With PBE, we obtain for titanium orthosilicate (TiSiO4) (#216) a formation energy of -2.93 eV/atom.